First-principles data

According to HSE06, BiGaGe<sub>7</sub>O<sub>18</sub> (#102) (carriers: electrons) has a minimum eigenvalue of the electron effective mass tensor at the HSE06 level of 0.35 m_0, a HSE06 electron effective mass along the heaviest direction of 0.41 m_0, a HSE06 electron DOS mass of 0.35 m_0, an assured HSE06 electron DOS effective mass of 0.35 m_0, an electron complexity factor (HSE06) of 0.9 and an assured HSE06 conduction-band complexity factor of 0.9.
At the HSE06 level, Mg4HgAl2Te8 (I-4m2) (carriers: electrons) shows a minimum eigenvalue of the electron effective mass tensor at the HSE06 level of 0.16 m_0, a HSE06 electron effective mass along the heaviest direction of 0.20 m_0, an assured HSE06 electron DOS effective mass of 0.16 m_0, an electron complexity factor (HSE06) of 0.9, an assured HSE06 conduction-band complexity factor of 0.9 and a min[E<sub>CB2</sub>(k) − E<sub>CB1</sub>(k)] for k near the CBM (HSE06) of 0.57 eV.